First-principles data

rhombohedral Ti3SbB3O13 [R3] was studied in DFT-r2SCAN, where its ρ_calc equals 4.21 g/cc and its E_coh equals 6.24 eV atom⁻¹.

Within r2SCAN+D4, monoclinic Hg3O2 [Cc] is found to have a ρ_calc of 11.43 g/cc and an energy above the lowest-energy combination of other phases of 22 meV per atom.